Computed values

Ca4ErO10B3 (Cm) was studied in r2SCAN, where its hole effective mass along the b axis equals 2.9 m_0, its effective mass of holes at an angle of 15° to [101] equals 3.3 m_0 and its effective mass of holes at an angle of 29° to [10−1] equals 30 m_0.

Within r²SCAN+rVV10, InCdNaBr6 (P312) is found to have a hole effective mass in the ab plane of 5.8 m_0 and a m*h,∥c of 3.5 m_0.

ordered Ba0.2Ca0.8Se (C2/m) was studied in r²SCAN+rVV10, where its effective mass of holes at an angle of 22° to [101] equals 0.75 m_0, its effective mass of holes at an angle of 3° to [10−1] equals 0.83 m_0 and its hole effective mass along the b axis equals 0.84 m_0.

Within r²SCAN+rVV10, PuNa2Cl5 (Cmcm) is found to have an a-axis hole effective mass of 14 m_0.

barium hexafluorostannate (BaSnF6) (Cmme) was studied in r2SCAN, where its hole effective mass along the b axis equals 6.0 m_0, its m*h,∥c equals 8.9 m_0 and its a-axis hole effective mass equals 36 m_0.

Within r²SCAN+U, Ag7CoF12 (P-1) is found to have an effective hole mass along a direction tilted 13° from the c axis of 2.4 m_0, a hole effective mass at 25° from the normal to the ac plane of 3.2 m_0 and a hole mass 2° off the bc-plane normal of 32 m_0.

ZrBaTeO6 (P-31c) was studied in r2SCAN, where its hole effective mass in the ab plane equals 3.4 m_0 and its m*h,∥c equals 3.5 m_0.

Within r2SCAN, U3ThCs2O12 (R-3m) is found to have a hole effective mass in the ab plane of 4.2 m_0 and a m*h,∥c of 5.5 m_0.